crystal & symmetry & system & method & remark & result \\
\hline
Sn2Te3 & R-3m & sheet, 3 layers & rVV10 & doubtful & density of states within about 0.2 eV of the Fermi level 0.608 states/eV per atom \\
Sc₂W₂C₃ & C2/m & - & DFT-LDA & - & density of states within about 0.2 eV of the Fermi level 0.336 states/eV per atom \\
La₂AgCu & - & film with its surfaces parallel to the (110) planes, thickness of about 8 Å, with substitution of the outermost Ag by Mg & r²SCAN & - & density of states within about 0.2 eV of the Fermi level 1.054 states/eV per atom \\
NiSnBi & - & film with its surfaces parallel to the (112̄0) planes, ca. 8 Å thick, in the ordered crystal's own setting & HSE & doubtful & density of states within about 0.2 eV of the Fermi level 0.307 states/eV per atom \\
Ti₂Co₂In & P4/mbm & (100) surface plane, 10.5 Å slab & HISS & - & density of states within about 0.2 eV of the Fermi level 0.414 states/eV per atom \\
YCr2O6 & P-31m & - & r²SCAN & - & density of states within about 0.2 eV of the Fermi level 0.360 states/eV per atom; spin polarisation near the Fermi level 100 %; largest spin moment on one atom 1.580 μB \\
Sc₄Pd₂NiZn & R3̄m & (112̄0) surface plane, 4.6 Å slab & optPBE-vdW & - & density of states within about 0.2 eV of the Fermi level 1.049 states/eV per atom \\
Ta₆Nb & C2/m & (100) surface plane, 15.4 Å slab & HSE03 & - & density of states within about 0.2 eV of the Fermi level 1.099 states/eV per atom \\
TaPt4 & I4/m & - & GGA-PBEsol & - & density of states within about 0.2 eV of the Fermi level 1.025 states/eV per atom; shear modulus (Hill average) 106.2 GPa; Young's modulus (Hill average) 283.6 GPa; elastic constant C11 411.0 GPa; elastic constant C12 210.7 GPa; elastic constant C13 237.6 GPa \\
Tb₂Fe₂CSi₂ & C2/m & - & HISS & - & density of states within about 0.2 eV of the Fermi level 0.247 states/eV per atom; spin polarisation near the Fermi level 8.19 %; largest spin moment on one atom 6.020 μB \\
Ba₃Pd₃Cu & C2/m & (001) surface plane, 14.9 Å slab & r2SCAN+SOC & - & density of states within about 0.2 eV of the Fermi level 0.307 states/eV per atom \\
Ti₄AlSiN₂ & P6̄m2 & (112̄0) surface plane, 7.4 Å slab & DFT-LDA & - & density of states within about 0.2 eV of the Fermi level 0.641 states/eV per atom \\
HfAlC₂ & P4/mmm & (110) surface plane, 6.8 Å slab & r2SCAN+SOC & - & density of states within about 0.2 eV of the Fermi level 0.597 states/eV per atom \\
LaGa2Al4 & Cmmm & (100) surface, 8.5 Å film & GGA-PBEsol & - & density of states within about 0.2 eV of the Fermi level 0.510 states/eV per atom \\
La₂Cu₂O₅ & C2/m & (100) surface plane, 6.1 Å slab & OFR2 & - & density of states within about 0.2 eV of the Fermi level 0.279 states/eV per atom \\
Sr2Pd2Bi3 & - & (100) film, about 11 Å thick (on the ordered crystal's own axes) & HSE & - & density of states within about 0.2 eV of the Fermi level 0.224 states/eV per atom \\
In₃PAs₂ & P3̄m1 & (101̄0) surface plane, 6.8 Å slab & GGA-PBEsol & doubtful & density of states within about 0.2 eV of the Fermi level 0.323 states/eV per atom \\
Sc₂RuBi & P4/mmm & (110) surface plane, 4.6 Å slab & r²SCAN & - & density of states within about 0.2 eV of the Fermi level 0.732 states/eV per atom \\
TiNi₅ & Cmmm & (010) surface plane, 10.5 Å slab & MS-PBEl & - & density of states within about 0.2 eV of the Fermi level 1.078 states/eV per atom \\
Ti₂NiAl & I4/mmm & (100) surface plane, 6.2 Å slab & GGA-PBEsol & - & density of states within about 0.2 eV of the Fermi level 1.246 states/eV per atom \\
Sc₂ZnAl₃ & P6₃/mmc & (101̄0) surface plane, 9.2 Å slab & r2SCAN+rVV10 & - & density of states within about 0.2 eV of the Fermi level 0.788 states/eV per atom \\
rhombohedral Ni₃Se₂ & R32 & (101̄0) surface plane, 5.1 Å slab & r2SCAN+rVV10 & - & density of states within about 0.2 eV of the Fermi level 0.849 states/eV per atom \\
Cu₃Ge & P6₃/mmc & - & HSE & - & density of states within about 0.2 eV of the Fermi level 0.216 states/eV per atom \\
Zr₄N₅ & - & film with its surfaces parallel to the (100) planes, around 11 Å in thickness & GGA-PBEsol & - & density of states within about 0.2 eV of the Fermi level 0.156 states/eV per atom \\